Simulation summary

At the HSE06 on r2SCAN geometries level, an In atom (neighbours O at 2.13, 2.14, 2.18, 2.23, 2.24 and 2.26 Å; nearest metal Ga at 3.04 Å; 4.94 Å from the defect) at an O vacancy (charge +1; the missing O was bonded to 2 In and 1 Ga; nearest metals Ga at 1.8 Å, In at 2.4 Å, In at 3.0 Å, Zn at 3.1 Å and In at 3.4 Å) in a-InGaZnO₄ (low density, 5.53 g/cc) (remark: not checked against measurements; a learned potential made the glass; it may ionize in a larger cell; this method's Ga and In couplings were 30 to 70% too small in two measured radicals; the isotropic part lacks core polarization; this form is never the stable one in HSE06) shows a ¹¹⁵In Fermi contact hyperfine coupling of 133 MHz, a principal value of A(¹¹⁵In) with the smallest magnitude of 130 MHz, a ¹¹⁵In hyperfine interaction along the principal axis of second-strongest coupling of 130 MHz and a principal value of A(¹¹⁵In) with the largest magnitude of 140 MHz.

According to HSE06 on r2SCAN geometries, an In atom (neighbours O at 2.08, 2.08, 2.20, 2.23, 2.29 and 2.50 Å; nearest metal Ga at 3.03 Å; 3.99 Å from the defect) at interstitial H (charge 0; as H on metal; nearest metals Zn at 1.8 Å, Ga at 2.2 Å, In at 2.5 Å, Ga at 3.2 Å and Ga at 3.4 Å) in amorphous In-Ga-Zn oxide (In:Ga:Zn = 2:3:1) (remark: a learned potential made the glass; the structure isn't a minimum in HSE06; this method's Ga and In couplings were 30 to 70% too small in two measured radicals; the isotropic part lacks core polarization; this form is never the stable one in HSE06) has a ¹¹⁵In Fermi contact hyperfine coupling of -43.5 MHz, a principal value of A(¹¹⁵In) with the smallest magnitude of -32.9 MHz, a ¹¹⁵In hyperfine interaction along the principal axis of second-strongest coupling of -48.3 MHz and a principal value of A(¹¹⁵In) with the largest magnitude of -49.3 MHz.